First-principles data

amorphous InGaZnO4 (a-InGaZnO4), mean spectrum of 8 random O atoms, defect-free, quenched sample 7, 1 eV broadening, energy scale calibrated to ZnO's measured peak by r2SCAN with half a core hole (remark: not checked against measurements; a learned potential made the glass) -> σ_abs at the only O K-edge peak 1.01 Mb